DFT results

HISS gives Na substituting for In (NaIn) in zinc-blende InP (F-43m, #216) (overall spin moment 1 μB when the defect charge is -1, 0 μB when it is -2) (remark: such values missed their lab check) an effective phonon energy (charge -1, along the -1/-2 configuration coordinate) of 14 meV, a relaxation energy (charge -2, from the geometry of charge -1) of 0.39 eV, a Huang Rhys factor (charge -2, from the geometry of charge -1) of 25, an effective phonon energy (charge -2, along the -1/-2 configuration coordinate) of 14 meV and an emission width at 0 K (electron capture at charge -1) of 0.18 eV. RPBE//rev-vdW-DF2 gives the conversion of adsorbed PtF6 and adsorbed aluminum into adsorbed PtF5 and adsorbed AlF on Pt(111) (remark: this method puts whole depositions too far uphill) a reaction energy (each species adsorbed separately) of -3.02 eV. optB88-vdW//rev-vdW-DF2 gives the reaction Hf(N(CH3)2)2* + H* → Hf(N(CH3)2)* + HN(CH3)2* on Hf/N-terminated HfN(100) (remark: the same calculation in rev-vdW-DF2 missed its lab check; the saddle is only one stage's, and another may be higher; a much lower path may exist; DFT didn't follow the whole path) an activation barrier from the separately adsorbed reactants of 2.64 eV. RPBE//rev-vdW-DF2 gives the reaction AlH* → Al* + H* on Al/Cu-terminated θ-CuAl2(101) an activation barrier from the adsorbed reactant of 0.38 eV. HSE06 gives Ti substituting for Hf paired with P substituting for Si (TiHf–PSi) in hafnon (HfSiO4) (charge -3, spin 1, about C1 symmetry, nucleus: Ti with 7 O at 2.10 to 2.44 Å, part of the defect and with the most spin) (remark: transition-metal guests' couplings missed their lab check; much of the isotropic part may be the PAW potential's error; the orbital term is left out, and may be large) a principal ⁴⁷Ti hyperfine value (smallest in size) of 31.9 MHz, a principal ⁴⁷Ti hyperfine value (middle in size) of 44.9 MHz, a principal ⁴⁷Ti hyperfine value (largest in size) of 47.3 MHz and a core-polarization part of the isotropic ⁴⁷Ti hyperfine coupling of 54.2 MHz. ωB97X-D3(BJ) gives gaseous NbCl5(NCMe) (name: (acetonitrile)pentachloroniobium) a largest Cl-Nb-N angle of 180 degrees. harmonic transition-state theory on rev-vdW-DF2 gives HCOOH* → HCOO* + H* on Ru(0001) precovered with 0.6 cymene nm⁻² (1.59 nm² cell, cymene: p-cymene) (remark: this method missed its lab check on clean surfaces' barriers) a log10 of the forward rate constant in s⁻¹ (200 °C) of 12.3, a log10 of the forward rate constant in s⁻¹ (300 °C) of 12.5, a log10 of the forward rate constant in s⁻¹ (400 °C) of 12.6 and a log10 of the backward rate constant in s⁻¹ (300 °C, per site at unit coverages) of 2.6. PBEsol on r2SCAN geometries predicts that Al migration by the vacancy mechanism in Ru2Al3 (I4/mmm) (self-diffusion, rich limits set by the pure elements or spontaneous vacancies, ignoring other compounds) (remark: the same calculation in r2SCAN missed its lab check; an upper bound; diffusion in real samples may be far faster) has an activation energy of diffusion with equilibrium vacancies (Ru-rich) of 2.84 eV and an activation energy of diffusion with equilibrium vacancies (Al-rich) of 3.96 eV. r2SCAN+rVV10 on rescaled r2SCAN geometries predicts that a Cl interstitial defect (Cl_i) in Pd2Si (P-62m, #189) (stablest site, Cl surrounded by 9 Pd and 2 Si atoms, host Si shifted off lattice sites, Cl reservoir: Cl2 gas) (remark: not checked against measurements) has a solution energy (without zero-point energy) of 2.09 eV and a solution energy (with zero-point energy from r2SCAN) of 2.11 eV. HSE06-D3//r2SCAN+rVV10 predicts that C2H4 adsorbed on bare hexagonal La2O3(0001) (intact molecule, surface coverage 0.83 nm^-2) has an adsorption energy (negative if bound) of -0.45 eV. r2SCAN on HSE06 geometries predicts that Ti substituting for Zr paired with C substituting for O (TiZr–CO) in baddeleyite (ZrO2) (charge -1, spin 1/2, on the O site with 4 Zr at a mean 2.21 Å, about C1 symmetry, nucleus: Zr with 6 O at 2.04 to 2.32 Å and 1 C at 2.26 Å, 2.26 Å from the atom with the most spin) (remark: hardly checked against measurements for such a metal; this charge is never the stable one; the isotropic part is numerically unsure by about 3 MHz; the isotropic part lacks core polarization; in a test radical the isotropic part was over 25% off the all-electron value) has an isotropic ⁹¹Zr hyperfine coupling a of -21.1 MHz. HSE06 gives W substituting for Hf paired with Si substituting for Hf (WHf–SiHf) in monoclinic HfO2 (P2_1/c, #14) (net spin moment: 2 μB for charge 0, 1 μB for charge -1, metastable defect configuration for charge -1) (remark: the host also self-traps holes; such energies were too low in their lab check) a vertical emission energy if radiative (hole capture at charge -1) of 3.99 eV. PBEsol predicts that ordered Te-for-W substitution (1 per 16 W sites) in W (Im-3m, #229) (charge-neutral W15Te cell with Pm-3m symmetry, uniaxial tensile loading along [100], all other stress components relaxed to zero) has a true tensile stress (at 1% tensile strain) of 3.05 GPa, a true tensile stress (at 2.5% tensile strain) of 7.15 GPa, a true tensile stress (at 5% tensile strain) of 13.1 GPa, a true tensile stress (at 7.5% tensile strain) of 18.0 GPa, a true tensile stress (at 10% tensile strain) of 21.3 GPa and a true tensile stress (at 12.5% tensile strain) of 22.5 GPa. r2SCAN predicts that Co diffusion via vacancies in Mo3Si (Pm-3n, #223) (occupying the Mo lattice site, associated with a missing Mo atom) has a Bader charge of Co (in the lowest state) of -0.12 e, a magnetic moment of Co (in the lowest state) of 1.36 μB, a relaxation volume (in the lowest state) of -9.6 Å³, a shortest Co-Mo distance (in the lowest state) of 2.43 Å and a shortest Co-Si distance (in the lowest state) of 2.64 Å. r2SCAN predicts that Ti substituting for Si (TiSi) in NiSi2 (Fm-3m, #225) (remark: not checked against measurements) has a solution energy (against bulk Ti and bulk Si) of -0.66 eV. PBEsol at r2SCAN's lattice gives F substituting for O paired with Al substituting for Y (FO–AlY) in bixbyite Y2O3 (charge 0, C1 symmetry, local vibrational mode: the 2nd highest of 2, mostly of atoms other than the defect's Al and F) (remark: its lab check passed, but had no case like this; may lie within the host's longitudinal optical band) a harmonic wavenumber of 608 cm-1. HSE06-D3(BJ)//r2SCAN+rVV10 predicts that the reaction SnH4(g) → SnH3* + H* (dissociative adsorption) at the two atoms of one dimer (bare Ge and bare Ge) on otherwise Cl-passivated Ge(001)-2×1 surface (2.56 nm² slab cell) (remark: r2SCAN+rVV10 missed its lab check on barriers) has an activation barrier (from the adsorbed state) of 0.24 eV, a transition-state energy (relative to the separated reactants) of -0.78 eV and a reverse barrier of 1.47 eV. RPBE//rev-vdW-DF2 predicts that the reaction SiCl2I2* → SiClI2* + Cl* on Si-terminated HfSi(210) (axes b < c < a) (remark: it probably has a faster way to split) has an energy of the transition state relative to the gas-phase reactant of -0.66 eV. RPBE//rev-vdW-DF2 predicts that the reaction Al(CH3)2Cl2* + Cu* → Al(CH3)Cl2* + Cu(CH3)* on Al/Cu-terminated η2-CuAl(001) (axes b < c < a) (remark: this method puts whole depositions too far uphill) has a reaction energy (each species adsorbed separately) of -0.54 eV. PBEsol gives polar orthorhombic HfO2 (space group 29) with cation-site Sr at 3.12% and compensating O vacancies on 1.56% of the O sublattice (+2% biaxial strain relative to the polar phase's (001) plane, lowest-energy orientation for this phase, one Hf31SrO63 SQS cell) (remark: not checked against measurements) a shortest edge of the pseudocubic cell of 4.968 Å, a middle edge of the pseudocubic cell of 5.123 Å and a longest edge of the pseudocubic cell of 5.345 Å. DD-PBE0 predicts that substitutional F at the O site in amorphous In2O3 (O site, d(O–In) = 2.12, 2.12, 2.18, 2.25 Å in the pristine structure) (remark: a learned potential made the glass; not checked against measurements; one site in one model; one of its charges may have a lower form; the ion has left its site, so it's more like an interstitial near a neutral vacancy) has a transition level below conduction band (+1/-1) of -1.32 eV. TASK predicts that a near-interface In vacancy at Al2O3 on In-terminated InP(001) (site 0.2 Å inside InP from interface 1, where the upper (001) face of InP, terminated by cations, meets Al2O3, with 3 O and 2 P nearest neighbours) (remark: one site in one model; the defect moves or rebonds away from this site; includes a wider rearrangement of the stack; not converged with the cell's size; the same calculation in HSE06 missed its lab check) has an effective correlation energy U (charge 0) of -2.41 eV. LAK on r2SCAN geometries gives an O atom (bonded to 2 Ga and 1 Zn; 2.69 Å from the defect) at an O vacancy (charge +2; the missing O was bonded to 1 In, 1 Ga and 1 Zn; nearest metals Ga at 2.4 Å, Zn at 2.6 Å, In at 2.6 Å, Ga at 2.8 Å and Ga at 2.9 Å) in amorphous multicomponent oxide with In, Ga and Zn cations in a mole ratio of 1:4:1 (remark: such values missed their lab check; a learned potential made the glass) a quadrupole coupling C_Q of ¹⁷O of 4.93 MHz. LAK on r2SCAN geometries gives a Zn atom (bonded to 3 O and 1 H; to 4 O without the defect; 1.96 Å from the defect) at an O vacancy holding two H (charge +2; as one H on metal and a hydroxyl; the missing O was bonded to 1 Ga and 2 Zn; nearest metals Ga at 1.9 Å, Zn at 2.0 Å, Zn at 2.5 Å, Ga at 3.3 Å and Zn at 3.4 Å) in amorphous multicomponent oxide with In, Ga and Zn cations in a mole ratio of 1:1:2 (remark: such values missed their lab check; a learned potential made the glass) a quadrupole coupling C_Q of ⁶⁷Zn of 35.3 MHz.